DFT results

Crystal, Symmetry, Case, measured, Theory, Remark, Conduction band minimum below the vacuum level [eV]
trigonal InGaS2, #164, "sheet, 2 layers", -, HSE06@PBE, -, 4.32
monoclinic Sn4SSe2Te, #6, "sheet, 2 layers", -, HSE06@PBE, doubtful, 3.81
trigonal GaAl3N3P (11-20) surface, #156, 6.6 Å film, -, r2SCAN meta-GGA, -, 3.62
rhombohedral BiSbS3, #160, "sheet, 2 layers", -, r²SCAN+D3(BJ), doubtful, 5.11
anatase hafnium oxide (0 0 1) surface, #141, 13.2 Å film, HfO2 (phase not stated): electron affinity 2.5 eV, HSE06 hybrid DFT, -, 1.89
monoclinic Ga3AlAs4 (0 1 0) surface, #8, 5.9 Å film, -, DFT (PBE), -, 4.37
MgZnO2, C2/m, "(010) surface, 6.0 Å film", -, vdW-DF-cx, -, 3.45
rhombohedral SnBiSbTe4, #160, "sheet, 1 layer", -, HSE06 hybrid DFT, doubtful, 4.21
PbCaO2, Pmma, "(100) surface, 4.9 Å film", -, DFT (PBE), -, 1.62
3R-MoSe2, R3m, "sheet, 4 layers", -, PBE+D3(BJ), doubtful, 3.94
rhombohedral Al2PSb (11-20) surface, #160, 6.2 Å film, -, DFT-LDA, -, 5.19
wurtzite aluminum phosphide (10-10) surface, -, 10.0 Å film, -, DFT (PBEsol), -, 3.98
monoclinic SnPbSTe (0 1 0) surface, #8, 8.8 Å film, -, r2SCAN meta-GGA, -, 3.55
rhombohedral GeBi2S2Te2, #160, "sheet, 1 layer", -, rVV10, doubtful, 5.00
MgH2O2, -, "cadmium substituting for magnesium (Cd_{Mg}) in a sheet, 1 in 7", -, WC, -, 1.21
4H-silicon carbide (10-10) surface, -, "10.7 Å film, hydrogen-capped", -, DFT (PBE), -, 2.42